{"compound": "YbHgSn", "space_group": "P63mc", "system": "(0001) surface, ending in half a plane of Yb over Sn", "method": "DFT (r2SCAN)", "electron work function [eV]": 2.96}
{"compound": "(10-11) TaCo3 surface", "space_group": "R-3m", "system": "terminated by a half-occupied layer of Co over 2 Co and Co", "method": "DFT (r2SCAN)", "electron work function [eV]": 4.58}
{"compound": "(010) SrPtIn4 surface", "space_group": "Cmcm", "system": "terminated by 2 In over In", "method": "DFT (r2SCAN)", "electron work function [eV]": 4.08}
{"compound": "(001) Tm2NiSn6 surface", "space_group": "Cmmm", "system": "terminated by Tm2Sn2 over NiSn4", "method": "DFT (r2SCAN)", "electron work function [eV]": 3.74}
{"compound": "ZrNi2Si2", "space_group": "I4/mmm", "system": "(101) surface, ending in Zr over Ni", "method": "DFT (r2SCAN)", "electron work function [eV]": 3.23}
{"compound": "Ca2InGaN2", "space_group": "P4mm", "system": "(001) surface, ending in In over N", "method": "DFT (r2SCAN)", "electron work function [eV]": 4.90}
{"compound": "(011) Zr3SiC surface", "space_group": "Cmcm", "system": "terminated by 2 Zr over Zr", "method": "DFT (r2SCAN)", "electron work function [eV]": 3.64}
{"compound": "La2MnAgAs2O2", "space_group": "P-4m2", "system": "(100) surface, ending in LaMnAsO over LaAgAsO", "method": "DFT (r2SCAN)", "electron work function [eV]": 3.57}
{"compound": "(001) HgGeSe surface", "space_group": "C2/m", "system": "terminated by HgSe over Ge", "method": "r2SCAN+rVV10", "electron work function [eV]": 4.55}
{"compound": "(100) Ca2ScRh4As3 surface", "space_group": "P-4m2", "system": "terminated by CaRh2As2 over CaScRh2As", "method": "DFT (r2SCAN)", "electron work function [eV]": 3.72}
{"compound": "(0001) HfRh4Al3 surface", "space_group": "R-3m", "system": "terminated by a half-occupied layer of Hf over Rh", "method": "DFT (r2SCAN)", "electron work function [eV]": 3.06}
{"compound": "(100) CuAgZn2 surface", "space_group": "P4/mmm", "system": "terminated by a half-occupied layer of Zn over CuAg", "method": "DFT (r2SCAN)", "electron work function [eV]": 4.28}